Sc4SiSe3 [I4/mmm]; DFT-r2SCAN; zz component of the Si electric-field-gradient tensor in its principal axis system -1.48 ×10²¹ V/m²; (V_xx − V_yy)/V_zz at the Si site 0.00
C14H18N2Ni2O14 [P-1]; r2SCAN+U+rVV10; zz component of the N electric-field-gradient tensor in its principal axis system -7.85 ×10²¹ V/m²; (V_xx − V_yy)/V_zz at the N site 0.42; N NQCC (absolute value) 3.88 MHz; highest-frequency N NQR line 3.32 MHz; zz component of the Ni electric-field-gradient tensor in its principal axis system -3.79 ×10²¹ V/m²; (V_xx − V_yy)/V_zz at the Ni site 0.09
NiAgNa2Br6 [P1]; r2SCAN+U+rVV10; zz component of the Ag electric-field-gradient tensor in its principal axis system -5.09 ×10²¹ V/m²; (V_xx − V_yy)/V_zz at the Ag site 0.04; zz component of the Ni electric-field-gradient tensor in its principal axis system -5.28 ×10²¹ V/m²; (V_xx − V_yy)/V_zz at the Ni site 0.18; Ni NQCC (absolute value) 20.7 MHz; highest-frequency Ni NQR line 10.4 MHz
FeCa4N4 [Ibca]; DFT-r2SCAN; zz component of the Fe electric-field-gradient tensor in its principal axis system -4.66 ×10²¹ V/m²; (V_xx − V_yy)/V_zz at the Fe site 0.43
Ag4ClF3 [Pmmn]; DFT-r2SCAN; zz component of the Cl electric-field-gradient tensor in its principal axis system -2.47 ×10²¹ V/m²; (V_xx − V_yy)/V_zz at the Cl site 0.20; Cl NQCC (absolute value) 4.88 MHz; highest-frequency Cl NQR line 2.46 MHz
YPt4Ga2 [P42/mnm]; DFT-r2SCAN; zz component of the Y electric-field-gradient tensor in its principal axis system 4.42 ×10²¹ V/m²; (V_xx − V_yy)/V_zz at the Y site 0.28; zz component of the Ga electric-field-gradient tensor in its principal axis system 6.19 ×10²¹ V/m²; (V_xx − V_yy)/V_zz at the Ga site 0.53; Ga NQCC (absolute value) 25.6 MHz; highest-frequency Ga NQR line 13.4 MHz
ZnNi15Ti4 [P4/mmm]; DFT-r2SCAN; zz component of the Zn electric-field-gradient tensor in its principal axis system 0.25 ×10²¹ V/m²; (V_xx − V_yy)/V_zz at the Zn site 0.00; Zn NQCC (absolute value) 0.735 MHz; highest-frequency Zn NQR line 0.220 MHz
Sn2Sr6NF [Fm-3m]; r2SCAN+rVV10; zz component of the Sr electric-field-gradient tensor in its principal axis system -4.42 ×10²¹ V/m²; (V_xx − V_yy)/V_zz at the Sr site 0.00; Sr NQCC (absolute value) 32.6 MHz; highest-frequency Sr NQR line 5.43 MHz; zz component of the Sn electric-field-gradient tensor in its principal axis system 0.00 ×10²¹ V/m²; zz component of the N electric-field-gradient tensor in its principal axis system 0.00 ×10²¹ V/m²
Pa2FeS6 [P21/c]; DFT-r2SCAN; zz component of the Fe electric-field-gradient tensor in its principal axis system -11.1 ×10²¹ V/m²; (V_xx − V_yy)/V_zz at the Fe site 0.36
RbAgF4 [I4/mcm]; DFT-r2SCAN; zz component of the Rb electric-field-gradient tensor in its principal axis system -2.75 ×10²¹ V/m²; (V_xx − V_yy)/V_zz at the Rb site 0.00; Rb NQCC (absolute value) 8.89 MHz; highest-frequency Rb NQR line 4.44 MHz; zz component of the Ag electric-field-gradient tensor in its principal axis system -18.2 ×10²¹ V/m²; (V_xx − V_yy)/V_zz at the Ag site 0.09
PdSrSi [P21/c]; DFT-r2SCAN; zz component of the Sr electric-field-gradient tensor in its principal axis system 2.20 ×10²¹ V/m²; (V_xx − V_yy)/V_zz at the Sr site 0.94; Sr NQCC (absolute value) 16.2 MHz; highest-frequency Sr NQR line 2.49 MHz; zz component of the Pd electric-field-gradient tensor in its principal axis system 11.0 ×10²¹ V/m²; (V_xx − V_yy)/V_zz at the Pd site 0.41
NiCu5S4 [Pmmn]; DFT-r2SCAN; zz component of the Ni electric-field-gradient tensor in its principal axis system 3.05 ×10²¹ V/m²; (V_xx − V_yy)/V_zz at the Ni site 0.27; Ni NQCC (absolute value) 12.0 MHz; highest-frequency Ni NQR line 6.05 MHz
CdTlRbCl6 [P312]; r2SCAN+rVV10; zz component of the Cd electric-field-gradient tensor in its principal axis system 0.26 ×10²¹ V/m²; (V_xx − V_yy)/V_zz at the Cd site 0.00; zz component of the Cl electric-field-gradient tensor in its principal axis system 10.9 ×10²¹ V/m²; (V_xx − V_yy)/V_zz at the Cl site 0.96; Cl NQCC (absolute value) 21.5 MHz; highest-frequency Cl NQR line 12.3 MHz
BiRhCa [Pnma]; DFT-r2SCAN; zz component of the Bi electric-field-gradient tensor in its principal axis system 30.0 ×10²¹ V/m²; (V_xx − V_yy)/V_zz at the Bi site 0.01; Bi NQCC (absolute value) 306 MHz; highest-frequency Bi NQR line 51.0 MHz
In8CoLi2 [P4/mmm]; DFT-r2SCAN; zz component of the Li electric-field-gradient tensor in its principal axis system 0.01 ×10²¹ V/m²
In2Pd6B [P4/mmm]; DFT-r2SCAN; zz component of the In electric-field-gradient tensor in its principal axis system 0.69 ×10²¹ V/m²; (V_xx − V_yy)/V_zz at the In site 0.00; In NQCC (absolute value) 12.9 MHz; highest-frequency In NQR line 2.15 MHz; zz component of the B electric-field-gradient tensor in its principal axis system -0.28 ×10²¹ V/m²; (V_xx − V_yy)/V_zz at the B site 0.00
Cu2Fe3V(PO4)6 [P1]; r2SCAN+U; zz component of the V electric-field-gradient tensor in its principal axis system -4.19 ×10²¹ V/m²; (V_xx − V_yy)/V_zz at the V site 0.64; V NQCC (absolute value) 5.27 MHz; highest-frequency V NQR line 1.08 MHz
GaNbAu2 [P4/mmm]; DFT-r2SCAN; zz component of the Nb electric-field-gradient tensor in its principal axis system 6.30 ×10²¹ V/m²; (V_xx − V_yy)/V_zz at the Nb site 0.00; Nb NQCC (absolute value) 48.8 MHz; highest-frequency Nb NQR line 8.13 MHz; zz component of the Ga electric-field-gradient tensor in its principal axis system -2.24 ×10²¹ V/m²; (V_xx − V_yy)/V_zz at the Ga site 0.00
MgHf2O5 [Cmcm]; DFT-r2SCAN; zz component of the Mg electric-field-gradient tensor in its principal axis system 0.96 ×10²¹ V/m²; (V_xx − V_yy)/V_zz at the Mg site 0.24; Mg NQCC (absolute value) 4.64 MHz; highest-frequency Mg NQR line 1.38 MHz; zz component of the Hf electric-field-gradient tensor in its principal axis system -9.52 ×10²¹ V/m²; (V_xx − V_yy)/V_zz at the Hf site 0.66
tribarium silicate [I4/mcm]; DFT-r2SCAN; zz component of the Si electric-field-gradient tensor in its principal axis system -0.82 ×10²¹ V/m²; (V_xx − V_yy)/V_zz at the Si site 0.00
Zr3NbPd12 [P4/mmm]; DFT-r2SCAN; zz component of the Nb electric-field-gradient tensor in its principal axis system -0.65 ×10²¹ V/m²; (V_xx − V_yy)/V_zz at the Nb site 0.00; Nb NQCC (absolute value) 5.03 MHz; highest-frequency Nb NQR line 0.838 MHz
Mn2CdSrCl8 [P2/m]; r2SCAN+U+rVV10; zz component of the Sr electric-field-gradient tensor in its principal axis system -1.14 ×10²¹ V/m²; (V_xx − V_yy)/V_zz at the Sr site 0.70; Sr NQCC (absolute value) 8.42 MHz; highest-frequency Sr NQR line 1.35 MHz; zz component of the Cd electric-field-gradient tensor in its principal axis system 3.90 ×10²¹ V/m²; (V_xx − V_yy)/V_zz at the Cd site 0.75
PtPd2Sr6 [Pnnm]; DFT-r2SCAN; zz component of the Pd electric-field-gradient tensor in its principal axis system -0.97 ×10²¹ V/m²; (V_xx − V_yy)/V_zz at the Pd site 0.02; Pd NQCC (absolute value) 15.4 MHz; highest-frequency Pd NQR line 4.63 MHz
AlGeS [R-3m]; r2SCAN+rVV10; zz component of the Al electric-field-gradient tensor in its principal axis system -2.72 ×10²¹ V/m²; (V_xx − V_yy)/V_zz at the Al site 0.00; Al NQCC (absolute value) 9.63 MHz; highest-frequency Al NQR line 2.89 MHz; zz component of the Ge electric-field-gradient tensor in its principal axis system -1.93 ×10²¹ V/m²; (V_xx − V_yy)/V_zz at the Ge site 0.00